{"formula": "β-TaRu", "xc": "SevenNet-0 (machine-learned potential)", "ΔHf [eV/atom]": -0.35}